Computed values

crystal, functional, result
I4/mmm RbAgO (100) on P-4m2 AlInP2 (100) [zincblende (110)], r²SCAN+rVV10, ideal work of separation (W_sep) 0.98 J/m2; minimum distance across the interface d_min 1.73 Å; interfacial dipole energy -2.69 eV
Cmc21 WP2(021) on Cmcm ZrGe2(001), r²SCAN+rVV10, ideal work of separation (W_sep) 1.61 J/m2; minimum distance across the interface d_min 2.28 Å; contact potential difference (CPD) 0.89 eV
"Ge0.78125Si0.21875/Ge heterojunction, coherently strained to (110)-oriented Ge", HSE06 + SOC, band offset CBM(Ge) − CBM(Si0.21875Ge0.78125) 0.034 eV; band offset VBM(Si0.21875Ge0.78125) − VBM(Ge) -0.150 eV; calculated energy gap of Ge0.78125Si0.21875 0.832 eV; calculated energy gap of Ge 0.716 eV
Hf2Cu on diamond(111), r2SCAN, interfacial energy γ 2.07 J/m2